We ran r2SCAN+rVV10 on monoclinic Cs2BeGeTe4 in Cc and found that its formation energy from the elements is -0.7 eV atom⁻¹.